Formula	Case	Functional	Remark	Initial-state contribution to the O 1s binding energy shift from the average over O atoms in the defect-free film [eV]	Initial-state O 1s core-level shift (CLS) from the same atom's binding energy in the pristine structure [eV]
low-density amorphous InGaZnO$_{4}$ (5.53 g/cm³)	O atom (bonded to 1 In, 1 Ga and 2 Zn; 3.14 Å from the defect) at an O vacancy holding two H (charge +2; as one H on metal and a hydroxyl; the missing O was bonded to 4 In; nearest metals In at 2.3 Å, In at 2.3 Å, In at 2.3 Å, In at 2.6 Å and Ga at 3.6 Å)	r2SCAN	not checked against measurements; a learned potential made the glass; without the cell's charged background, about 0.2 eV higher per unit of positive charge; with the core hole its sign may differ	0.02	0.29